crystal & space group & system & method & result \\
\hline
La2ZnSi & #123 & - & hybrid DFT (HSE06) & V/N 26 Å³/atom \\
Mg3Hg3S4Se2 & #156 & - & PET-OMAD-S (machine-learned potential) & lowest optical phonon frequency at Γ (imaginary shown as negative) 16.62 1/cm \\
Ba2SrRuO6 & #87 & - & DFT (r2SCAN) & lattice parameter a 5.980 angstrom; length of lattice vector c 8.703 angstrom; ρ 5.969 g/cm³; average nearest-neighbor distance 2.137 angstrom \\
K2SnSeTe & #11 & +2.25% uniaxial strain along [010] & DFT (PBEsol) & calculated E_g^dir 1.119 eV \\